DFT results

Q: What does LAK on r2SCAN geometries give for an O atom (bonded to 3 In and 1 Ga; 3.90 Å from the defect) at an O vacancy holding two H (charge +2; as one H on metal and a hydroxyl; the missing O was bonded to 3 Ga; nearest metals Ga at 2.0 Å, Ga at 2.1 Å, Ga at 2.3 Å, Ga at 2.8 Å and Ga at 3.1 Å) in amorphous In-Ga oxide (In:Ga = 1:2) (remark: such values missed their lab check; a learned potential made the glass)?
A: The C_Q (e²qQ/h) of ¹⁷O is 1.37 MHz.

Task: estimate the r2SCAN with semicore states result for an O atom (bonded to 1 In, 2 Ga and 1 Zn at 1.92 to 2.21 Å) in amorphous multicomponent oxide with In, Ga and Zn cations in a mole ratio of 1:3:6 (defect-free, melt-quenched sample 5) (remark: such values missed their lab check; a learned potential made the glass).
Answer: C_Q (e²qQ/h) of ¹⁷O -2.20 MHz

Task: estimate the LAK on r2SCAN geometries result for an O atom (bonded to 3 In and 1 Ga; 3.95 Å from the defect) at interstitial H (charge +1; as a hydroxyl; nearest metals Ga at 2.5 Å, In at 2.6 Å, Ga at 2.6 Å, Ga at 2.7 Å and In at 2.8 Å) in a-InGaO (In:Ga = 1:1) (remark: such values missed their lab check; a learned potential made the glass; includes a lasting rearrangement of the glass).
Answer: C_Q (e²qQ/h) of ¹⁷O -2.20 MHz

Q: What does HSE06 on r2SCAN geometries give for an O atom (bonded to 3 In and 1 Ga; to 2 In and 1 Ga without the defect; 2.97 Å from the defect) at interstitial H (charge -1; as H on metal; nearest metals In at 1.9 Å, In at 1.9 Å, Ga at 2.6 Å, In at 3.2 Å and Ga at 3.3 Å) in a-InGaO (In:Ga = 2:1) (remark: such values missed their lab check; a learned potential made the glass; usually not the lowest form at this charge; includes a lasting rearrangement of the glass)?
A: The C_Q (e²qQ/h) of ¹⁷O is -2.28 MHz.

Task: estimate the r²SCAN result for an O atom (bonded to 1 Ga and 2 Zn; 2.96 Å from the defect) at interstitial H (charge -1; as a hydroxyl; nearest metals Zn at 2.5 Å, Zn at 2.6 Å, Ga at 2.7 Å, Zn at 2.7 Å and Ga at 2.7 Å) in a-GaZnO (Ga:Zn = 1:2) (remark: such values missed their lab check; a learned potential made the glass; metals trap two of the electrons, and in HSE06 such forms are almost never as stable as charge +1; includes a lasting rearrangement of the glass).
Answer: C_Q (e²qQ/h) of ¹⁷O -3.75 MHz and electric field gradient asymmetry parameter 0.87

Task: estimate the HSE06 on r2SCAN geometries result for an O atom (bonded to 3 Ga; 3.32 Å from the defect) at interstitial H (charge -1; as H on metal; nearest metals Ga at 1.5 Å, Ga at 3.3 Å, Zn at 3.3 Å, Ga at 3.3 Å and Ga at 3.4 Å) in a-GaZnO (Ga:Zn = 2:1) (remark: such values missed their lab check; a learned potential made the glass; usually not the lowest form at this charge; includes a lasting rearrangement of the glass).
Answer: C_Q (e²qQ/h) of ¹⁷O 5.22 MHz

Q: What does r²SCAN give for an O atom (bonded to 3 Ga; 3.69 Å from the defect) at an O vacancy (charge 0; the missing O was bonded to 2 Ga and 1 Zn; nearest metals Ga at 1.5 Å, Ga at 1.6 Å, Zn at 2.7 Å, Ga at 3.0 Å and Ga at 3.5 Å) in amorphous multicomponent oxide with In, Ga and Zn cations in a mole ratio of 1:4:1 (remark: such values missed their lab check; a learned potential made the glass)?
A: The C_Q (e²qQ/h) of ¹⁷O is 5.38 MHz and the electric field gradient asymmetry parameter is 0.17.

Q: What does LAK on r2SCAN geometries give for an O atom (bonded to 2 In and 1 Ga; 3.47 Å from the defect) at interstitial H (charge +1; as a hydroxyl; nearest metals Ga at 2.4 Å, Zn at 2.5 Å, In at 2.9 Å, Zn at 3.0 Å and Ga at 3.3 Å) in melt-quenched amorphous InGaZnO4 (quench rate 3 K/ps) (remark: such values missed their lab check; a learned potential made the glass)?
A: The C_Q (e²qQ/h) of ¹⁷O is 3.57 MHz.

Q: What does r²SCAN give for an O atom (bonded to 3 In and 1 Zn; 3.18 Å from the defect) at an O vacancy holding one H (charge -1; as H on metal; the missing O was bonded to 2 In and 1 Ga; nearest metals Ga at 2.0 Å, In at 2.4 Å, In at 2.4 Å, Zn at 3.1 Å and Ga at 3.1 Å) in amorphous multicomponent oxide with In, Ga and Zn cations in a mole ratio of 2:1:3 (remark: such values missed their lab check; a learned potential made the glass; it may ionize in a larger cell; metals trap two of the electrons, and in HSE06 such forms are almost never as stable as charge +1; includes a lasting rearrangement of the glass)?
A: The C_Q (e²qQ/h) of ¹⁷O is -1.99 MHz and the electric field gradient asymmetry parameter is 0.52.

Q: What does LAK on r2SCAN geometries give for an O atom (bonded to 2 Ga and 1 Zn at 1.86 to 2.06 Å) in a-GaZnO (Ga:Zn = 1:5) (defect-free, melt-quenched sample 4) (remark: such values missed their lab check; a learned potential made the glass)?
A: The C_Q (e²qQ/h) of ¹⁷O is 4.11 MHz.

Task: estimate the LAK on r2SCAN geometries result for an O atom (bonded to 2 In and 1 Ga at 1.85 to 2.11 Å) in a-InGaO (In:Ga = 3:1) (defect-free, melt-quenched sample 8) (remark: such values missed their lab check; a learned potential made the glass).
Answer: C_Q (e²qQ/h) of ¹⁷O 5.34 MHz

Q: What does LAK on r2SCAN geometries give for an O atom (bonded to 3 In and 1 Ga at 2.02 to 2.35 Å) in amorphous multicomponent oxide with In, Ga and Zn cations in a mole ratio of 3:2:1 (defect-free, melt-quenched sample 5) (remark: such values missed their lab check; a learned potential made the glass; the sign means little, as η is near 1)?
A: The C_Q (e²qQ/h) of ¹⁷O is -2.92 MHz.

Q: What does HSE06 on r2SCAN geometries give for an O atom (bonded to 1 In and 2 Ga; 2.83 Å from the defect) at interstitial H (charge -1; as H on metal; nearest metals Ga at 1.6 Å, Zn at 1.8 Å, Ga at 3.1 Å, In at 3.2 Å and Ga at 3.3 Å) in amorphous multicomponent oxide with In, Ga and Zn cations in a mole ratio of 1:3:2 (remark: such values missed their lab check; a learned potential made the glass; usually not the lowest form at this charge)?
A: The C_Q (e²qQ/h) of ¹⁷O is 5.32 MHz.

Q: What does r²SCAN give for an O atom (neighbours In at 2.10 Å (which has 5 O), In at 2.22 Å (6 O), In at 2.28 Å (6 O), In at 2.31 Å (5 O); 2.45 Å from the defect) at an O vacancy holding one H (charge +1; as H on metal; the missing O was bonded to 3 In and 1 Zn; nearest metals In at 1.8 Å, In at 2.0 Å, Zn at 2.2 Å, In at 2.4 Å and In at 3.4 Å) in a-InZnO (In:Zn = 5:1) (remark: such values missed their lab check; a learned potential made the glass; includes a lasting rearrangement of the glass; the sign means little, as η is near 1)?
A: The C_Q (e²qQ/h) of ¹⁷O is 1.24 MHz and the electric field gradient asymmetry parameter is 0.90.

Q: What does r²SCAN give for an O atom (of a hydroxyl; neighbours Zn at 2.11 Å (which has 4 O), In at 2.35 Å (6 O), In at 2.44 Å (6 O); H at 0.972 Å; 0.97 Å from the defect) at interstitial H (charge +1; as a hydroxyl; nearest metals Zn at 2.4 Å, In at 2.8 Å, In at 2.8 Å, In at 2.9 Å and In at 3.2 Å) in a-InZnO (In:Zn = 2:1) (remark: such values missed their lab check; a learned potential made the glass)?
A: The C_Q (e²qQ/h) of ¹⁷O is -6.18 MHz and the electric field gradient asymmetry parameter is 0.22.

Q: What does r²SCAN give for an O atom (bonded to 1 Ga and 2 Zn; 3.07 Å from the defect) at an O vacancy (charge 0; the missing O was bonded to 2 Ga and 1 Zn; nearest metals Ga at 1.4 Å, Zn at 1.9 Å, Ga at 2.0 Å, Ga at 3.3 Å and Ga at 3.4 Å) in amorphous Ga-Zn oxide (Ga:Zn = 1:1) (remark: such values missed their lab check; a learned potential made the glass)?
A: The C_Q (e²qQ/h) of ¹⁷O is 4.68 MHz and the electric field gradient asymmetry parameter is 0.81.

Task: estimate the LAK on r2SCAN geometries result for an O atom (bonded to 3 In and 1 Zn at 2.06 to 2.23 Å) in amorphous multicomponent oxide with In, Ga and Zn cations in a mole ratio of 2:1:2 (defect-free, melt-quenched sample 6) (remark: such values missed their lab check; a learned potential made the glass).
Answer: C_Q (e²qQ/h) of ¹⁷O -3.23 MHz

Task: estimate the HSE06 on r2SCAN geometries result for an O atom (bonded to 1 In and 3 Zn; 3.37 Å from the defect) at an O vacancy (charge 0; the missing O was bonded to 3 In; nearest metals In at 1.5 Å, In at 2.2 Å, In at 2.6 Å, In at 3.5 Å and Zn at 3.5 Å) in amorphous In-Ga-Zn oxide (In:Ga:Zn = 5:1:6) (remark: such values missed their lab check; a learned potential made the glass; includes a lasting rearrangement of the glass).
Answer: C_Q (e²qQ/h) of ¹⁷O -3.13 MHz

Q: What does LAK on r2SCAN geometries give for an O atom (bonded to 4 Zn at 1.94 to 2.13 Å) in amorphous In-Zn oxide (In:Zn = 1:3) (defect-free, quenched sample 5) (remark: such values missed their lab check; a learned potential made the glass)?
A: The C_Q (e²qQ/h) of ¹⁷O is 1.03 MHz.

Q: What does HSE06 on r2SCAN geometries give for an O atom (bonded to 3 In; 3.20 Å from the defect) at an O vacancy (charge +2; the missing O was bonded to 2 In and 1 Ga; nearest metals In at 2.3 Å, In at 2.3 Å, Ga at 3.2 Å, Ga at 3.3 Å and Ga at 3.3 Å) in amorphous In-Ga-Zn oxide (In:Ga:Zn = 1:1:2) (remark: such values missed their lab check; a learned potential made the glass; includes a lasting rearrangement of the glass)?
A: The C_Q (e²qQ/h) of ¹⁷O is 4.72 MHz.

Q: What does HSE06 on r2SCAN geometries give for an O atom (bonded to 3 In; 3.97 Å from the defect) at interstitial H (charge +1; as a hydroxyl; nearest metals In at 2.6 Å, In at 2.6 Å, In at 2.6 Å, In at 2.7 Å and In at 2.8 Å) in amorphous In2O3 (remark: such values missed their lab check; a learned potential made the glass; the sign means little, as η is near 1)?
A: The C_Q (e²qQ/h) of ¹⁷O is 3.69 MHz.

Task: estimate the r²SCAN result for an O atom (bonded to 2 In and 2 Zn; 2.79 Å from the defect) at an O vacancy holding one H (charge -1; as H on metal; the missing O was bonded to 2 In, 1 Ga and 1 Zn; nearest metals Ga at 1.8 Å, In at 2.1 Å, In at 2.2 Å, Zn at 2.2 Å and In at 3.5 Å) in amorphous multicomponent oxide with In, Ga and Zn cations in a mole ratio of 5:1:3 (remark: such values missed their lab check; a learned potential made the glass; it may ionize in a larger cell; metals trap two of the electrons, and in HSE06 such forms are almost never as stable as charge +1).
Answer: C_Q (e²qQ/h) of ¹⁷O 4.13 MHz and electric field gradient asymmetry parameter 0.24

Task: estimate the LAK on r2SCAN geometries result for an O atom (bonded to 2 In and 1 Zn at 1.92 to 2.22 Å) in amorphous multicomponent oxide with In, Ga and Zn cations in a mole ratio of 3:1:1 (defect-free, melt-quenched sample 5) (remark: such values missed their lab check; a learned potential made the glass).
Answer: C_Q (e²qQ/h) of ¹⁷O 5.01 MHz

Task: estimate the LAK on r2SCAN geometries result for an O atom (bonded to 3 Ga at 1.89 to 1.98 Å) in a-GaZnO (Ga:Zn = 5:1) (defect-free, melt-quenched sample 7) (remark: such values missed their lab check; a learned potential made the glass).
Answer: C_Q (e²qQ/h) of ¹⁷O 3.48 MHz